Calculations on the aqueous species WO2(C3H2O4)2²⁻ (octahedral, singlet, ligand bound by 4 carboxyl O; ligand, in any protonation state: malonate) with B3LYP-D4/C-PCM with 12 explicit outer waters yield a W–O(ligand carboxyl) bond distance (mean) of 2.063 Å, a mean W–oxo bond distance of 1.750 Å, a number of hydrogen bonds donated to outer-sphere water molecules of 0.00 and a number of hydrogen bonds accepted from outer-sphere water molecules of 10.